Computed values

At the DD-r²SCAN + one-dimensional multiphonon theory with HSE06 coupling level, a native N interstitial next to In incorporated on the Ga sublattice in wurtzite gallium(III) nitride in P63mc (net magnetization 1 μB (q = 0), 0 μB (q = -1)) (remark: the pair isn't bound at some charges; such values missed their lab check badly, and real capture can be far faster) shows a direct multiphonon capture cross-section at 300 K (electron capture at charge 0) of 2.7e-15 cm².
According to DD-r²SCAN + one-dimensional multiphonon theory with HSE06 coupling, Co incorporated on the Ga sublattice in β-gallium(III) oxide in C2/m (Ga site with O coordination number 6 and average bond distance 2.00 Å, supercell moment 2 μB for charge 0, 3 μB for charge -1, metastable atomic arrangement for charge 0) (remark: a lower electronic state was found; the host also self-traps holes; from an extrapolated curve; other routes probably dominate; such values missed their lab check badly, and real capture can be far faster) has a direct multiphonon capture cross-section at 300 K (hole capture at charge -1) of 2.3e-18 cm².